Calculated properties

[r²SCAN] Ho2S3 [Pnma, orthorhombic], at 300 K: frequency ω at which the normalized cumulative κ_L of 100 nm grains reaches 50% = 65 cm⁻¹, frequency ω at which the normalized cumulative κ_L of 100 nm grains reaches 90% = 131 cm⁻¹
[r²SCAN] ZnSiAsP [Cc, monoclinic], at 300 K: frequency ω at which the normalized cumulative κ_L of 100 nm grains reaches 50% = 73 cm⁻¹, frequency ω at which the normalized cumulative κ_L of 100 nm grains reaches 90% = 180 cm⁻¹
[r²SCAN] NbO(AsO4) [P4/n, tetragonal], at 300 K: frequency ω at which the normalized cumulative κ_L of 100 nm grains reaches 50% = 97 cm⁻¹, frequency ω at which the normalized cumulative κ_L of 100 nm grains reaches 90% = 284 cm⁻¹
[r2SCAN+rVV10] In2SbP [I-42d], at 600 K: frequency ω at which the normalized cumulative κ_L of 100 nm grains reaches 50% = 45 cm⁻¹, frequency ω at which the normalized cumulative κ_L of 100 nm grains reaches 90% = 115 cm⁻¹
[r2SCAN+rVV10] Ca2CdAs2 [Cmc21], at 600 K: frequency ω at which the normalized cumulative κ_L of 100 nm grains reaches 50% = 44 cm⁻¹, frequency ω at which the normalized cumulative κ_L of 100 nm grains reaches 90% = 137 cm⁻¹
[r2SCAN+rVV10] Ba2Zr6BCl17 [I4/m, tetragonal], at 300 K: frequency ω at which the normalized cumulative κ_L of 100 nm grains reaches 50% = 33 cm⁻¹, frequency ω at which the normalized cumulative κ_L of 100 nm grains reaches 90% = 211 cm⁻¹
[r2SCAN+rVV10] PtP2S6 [R3], at 300 K: frequency ω at which the normalized cumulative κ_L of 100 nm grains reaches 50% = 57 cm⁻¹, frequency ω at which the normalized cumulative κ_L of 100 nm grains reaches 90% = 107 cm⁻¹
[r²SCAN] KV5Se8 [Cm, monoclinic], at 300 K: frequency ω at which the normalized cumulative κ_L of 100 nm grains reaches 50% = 50 cm⁻¹, frequency ω at which the normalized cumulative κ_L of 100 nm grains reaches 90% = 114 cm⁻¹